First-principles data

We ran r²SCAN on an H atom (neighbours Ga at 1.64 Å (which has 3 O), In at 2.20 Å (5 O); nearest O at 2.59 and 2.75 Å) at an O vacancy holding one H (charge 0; as H on metal; the missing O was bonded to 1 In and 2 Ga; nearest metals Ga at 1.7 Å, Ga at 1.9 Å, In at 2.4 Å, Ga at 3.4 Å and Zn at 3.5 Å) in amorphous oxide with a metal composition of In:Ga:Zn = 1:4:1 (remark: a learned potential made the glass; it may ionize in a larger cell; this form is never the stable one in HSE06) and found that its net s spin on the atom (in its PAW sphere) is 0.027 electrons.
When a Zn atom (neighbours O at 1.94, 1.97, 2.04 and 2.05 Å; nearest metal Ga at 3.18 Å; 5.08 Å from the defect) at an O vacancy holding one H (charge 0; as H on metal; the missing O was bonded to 2 Ga and 1 Zn; nearest metals Ga at 1.9 Å, Ga at 2.1 Å, Zn at 2.5 Å, Zn at 2.8 Å and Zn at 2.8 Å) in non-crystalline Ga-Zn oxide of metal composition Ga:Zn = 1:5 is calculated with LAK on r2SCAN geometries (remark: a learned potential made the glass; it may ionize in a larger cell; this form is never the stable one in HSE06), the net s spin on the atom (in its PAW sphere) is 0.002 electrons, the net p spin on the atom (in its PAW sphere) is 0.001 electrons and the net d spin on the atom (in its PAW sphere) is 0.001 electrons.
We ran LAK on r2SCAN geometries on a Zn atom (neighbours O at 1.85, 1.86 and 2.00 Å; nearest metal Zn at 2.87 Å; 4.52 Å from the defect) at an O vacancy holding one H (charge 0; as H on metal; the missing O was bonded to 1 Ga and 2 Zn; nearest metals Zn at 1.7 Å, Ga at 1.9 Å, Zn at 2.3 Å, Zn at 3.2 Å and Zn at 3.4 Å) in non-crystalline Ga-Zn oxide of metal composition Ga:Zn = 1:2 (remark: a learned potential made the glass; it may ionize in a larger cell; this form is never the stable one in HSE06) and found that its net s spin on the atom (in its PAW sphere) is 0.004 electrons, its net p spin on the atom (in its PAW sphere) is 0.002 electrons and its net d spin on the atom (in its PAW sphere) is 0.000 electrons.
When an O atom (neighbours Ga at 1.82 Å (which has 4 O), Zn at 1.98 Å (4 O), In at 2.15 Å (3 O); 3.28 Å from the defect) at an O vacancy holding one H (charge 0; as H on metal; the missing O was bonded to 1 Ga and 2 Zn; nearest metals Ga at 1.7 Å, Zn at 2.8 Å, Zn at 2.8 Å, In at 3.0 Å and In at 3.6 Å) in amorphous InGaZnO4 of low density (4.75 g/cm³) is calculated with r²SCAN (remark: a learned potential made the glass; this form is never the stable one in HSE06), the net s spin on the atom (in its PAW sphere) is 0.007 electrons and the net p spin on the atom (in its PAW sphere) is 0.074 electrons.
We ran LAK on r2SCAN geometries on an H atom (neighbours Zn at 1.59 Å (which has 3 O), In at 1.86 Å (4 O); nearest O at 2.27 and 2.51 Å) at an O vacancy with one H 2.9 Å away (charge 0; as H on metal; the missing O was bonded to 3 In and 1 Zn; the metals nearest to the vacant site are In at 2.1 Å, In at 2.2 Å, Zn at 2.3 Å, In at 2.3 Å and In at 3.6 Å) in amorphous oxide with a metal composition of In:Ga:Zn = 4:1:1 (remark: a learned potential made the glass; it may ionize in a larger cell; this form is never the stable one in HSE06) and found that its net s spin on the atom (in its PAW sphere) is 0.007 electrons.
We ran LAK on r2SCAN geometries on an O atom (neighbours Ga at 1.84 Å (which has 4 O), Ga at 1.88 Å (3 O), Zn at 1.97 Å (4 O); 3.0 Å from the defect) at an O vacancy holding one H (charge 0; as H on metal; the missing O was bonded to 1 Ga and 3 Zn; nearest metals Zn at 1.6 Å, Ga at 1.8 Å, Zn at 2.2 Å, Zn at 2.7 Å and Zn at 3.5 Å) in amorphous oxide with a metal composition of In:Ga:Zn = 1:3:6 (remark: a learned potential made the glass; this form is never the stable one in HSE06) and found that its net s spin on the atom (in its PAW sphere) is 0.005 electrons and its net p spin on the atom (in its PAW sphere) is 0.040 electrons.
We ran r²SCAN on a Zn atom (neighbours O at 1.95, 1.96, 2.05, 2.12 and 2.45 Å; nearest metal Zn at 2.87 Å; 5.66 Å from the defect) at an O vacancy holding one H (charge 0; as H on metal; the missing O was bonded to 3 In; nearest metals In at 2.1 Å, In at 2.2 Å, In at 2.8 Å, In at 3.5 Å and Zn at 3.6 Å) in amorphous In-Zn oxide (In:Zn = 1:5) (remark: a learned potential made the glass; it may ionize in a larger cell; this form is never the stable one in HSE06) and found that its net s spin on the atom (in its PAW sphere) is 0.002 electrons, its net p spin on the atom (in its PAW sphere) is 0.002 electrons and its net d spin on the atom (in its PAW sphere) is 0.002 electrons.
We ran r²SCAN on an In atom (neighbours O at 2.06, 2.10, 2.16, 2.23 and 2.37 Å; nearest metal Zn at 3.14 Å; 4.61 Å from the defect) at an O vacancy (charge +1; the missing O was bonded to 2 In and 2 Zn; nearest metals Zn at 2.1 Å, In at 2.1 Å, Zn at 2.2 Å, In at 2.3 Å and Ga at 3.7 Å) in amorphous oxide with a metal composition of In:Ga:Zn = 5:1:6 (remark: a learned potential made the glass; the structure isn't a minimum in HSE06; it may ionize in a larger cell; this form is never the stable one in HSE06) and found that its net s spin on the atom (in its PAW sphere) is 0.005 electrons, its net p spin on the atom (in its PAW sphere) is 0.001 electrons and its net d spin on the atom (in its PAW sphere) is 0.000 electrons.
When an In atom (neighbours O at 2.09, 2.09, 2.11, 2.17 and 2.43 Å; nearest metal Zn at 2.83 Å; 4.85 Å from the defect) at an O vacancy holding one H (charge 0; as H on metal; the missing O was bonded to 4 Zn; nearest metals Zn at 1.9 Å, Zn at 2.1 Å, Zn at 2.1 Å, Zn at 2.7 Å and Zn at 3.3 Å) in non-crystalline In-Zn oxide of metal composition In:Zn = 1:3 is calculated with r²SCAN (remark: a learned potential made the glass; the structure isn't a minimum in HSE06; it may ionize in a larger cell; this form is never the stable one in HSE06), the net s spin on the atom (in its PAW sphere) is 0.004 electrons, the net p spin on the atom (in its PAW sphere) is 0.001 electrons and the net d spin on the atom (in its PAW sphere) is 0.000 electrons.
We ran r²SCAN on an In atom (neighbours O at 2.07, 2.13, 2.16, 2.17 and 2.22 Å; nearest metal Ga at 2.97 Å; 5.39 Å from the defect) at an O vacancy with one H 3.9 Å away (charge 0; as H on metal; the missing O was bonded to 2 Ga and 1 Zn; the metals nearest to the vacant site are Zn at 1.4 Å, Ga at 1.9 Å, Ga at 2.3 Å, Zn at 3.1 Å and Zn at 3.7 Å) in amorphous In-Ga-Zn oxide (In:Ga:Zn = 1:3:2) (remark: a learned potential made the glass; this form is never the stable one in HSE06) and found that its net s spin on the atom (in its PAW sphere) is 0.001 electrons, its net p spin on the atom (in its PAW sphere) is 0.001 electrons and its net d spin on the atom (in its PAW sphere) is 0.001 electrons.
When an H atom (neighbours Ga at 1.74 Å (which has 4 O), Zn at 1.74 Å (3 O); nearest O at 2.52 and 2.54 Å) at an O vacancy holding one H (charge 0; as H on metal; the missing O was bonded to 2 Ga and 2 Zn; nearest metals Zn at 1.8 Å, Ga at 1.9 Å, Ga at 2.0 Å, Zn at 2.2 Å and Ga at 3.3 Å) in non-crystalline Ga-Zn oxide of metal composition Ga:Zn = 5:1 is calculated with r²SCAN (remark: a learned potential made the glass; it may ionize in a larger cell; this form is never the stable one in HSE06), the net s spin on the atom (in its PAW sphere) is 0.028 electrons.
We ran r²SCAN on an In atom (neighbours O at 2.06, 2.13, 2.16, 2.17 and 2.25 Å; nearest metal Zn at 3.05 Å; 5.23 Å from the defect) at an O vacancy holding one H (charge 0; as H on metal; the missing O was bonded to 2 Ga and 1 Zn; nearest metals Ga at 1.7 Å, Zn at 1.9 Å, Ga at 2.3 Å, Zn at 3.0 Å and In at 3.4 Å) in amorphous oxide with a metal composition of In:Ga:Zn = 2:1:2 (remark: a learned potential made the glass; it may ionize in a larger cell; this form is never the stable one in HSE06) and found that its net s spin on the atom (in its PAW sphere) is 0.006 electrons, its net p spin on the atom (in its PAW sphere) is 0.000 electrons and its net d spin on the atom (in its PAW sphere) is 0.000 electrons.
We ran LAK on r2SCAN geometries on an O atom (neighbours Ga at 1.86 Å (which has 4 O), In at 2.20 Å (6 O), In at 2.30 Å (3 O), In at 2.56 Å (6 O); 5.27 Å from the defect) at an O vacancy holding one H (charge 0; as H on metal; the missing O was bonded to 3 In and 1 Ga; nearest metals Ga at 2.1 Å, In at 2.5 Å, In at 2.7 Å, In at 3.2 Å and In at 3.2 Å) in non-crystalline In-Ga oxide of metal composition In:Ga = 1:1 (remark: a learned potential made the glass; this form is never the stable one in HSE06) and found that its net s spin on the atom (in its PAW sphere) is 0.005 electrons and its net p spin on the atom (in its PAW sphere) is 0.049 electrons.
We ran LAK on r2SCAN geometries on an H atom (neighbours Ga at 1.66 Å (which has 4 O), Ga at 1.99 Å (4 O); nearest O at 2.37 and 2.43 Å) at an O vacancy holding one H (charge 0; as H on metal; the missing O was bonded to 4 Ga; nearest metals Ga at 1.9 Å, Ga at 2.1 Å, Ga at 2.5 Å, Ga at 2.5 Å and Ga at 2.6 Å) in non-crystalline In-Ga oxide of metal composition In:Ga = 1:5 (remark: a learned potential made the glass; it may ionize in a larger cell; this form is never the stable one in HSE06) and found that its net s spin on the atom (in its PAW sphere) is 0.023 electrons.
When an H atom (neighbours Zn at 1.68 Å (which has 3 O), Zn at 1.77 Å (3 O), In at 2.44 Å (4 O); nearest O at 2.59 and 2.69 Å) at an O vacancy with one H 2.0 Å away (charge 0; as H on metal; the missing O was bonded to 1 In, 1 Ga and 1 Zn; the metals nearest to the vacant site are Ga at 1.7 Å, In at 2.3 Å, Zn at 2.6 Å, Zn at 2.9 Å and Ga at 3.4 Å) in amorphous oxide with a metal composition of In:Ga:Zn = 2:1:1 is calculated with r²SCAN (remark: a learned potential made the glass; this form is never the stable one in HSE06), the net s spin on the atom (in its PAW sphere) is 0.023 electrons.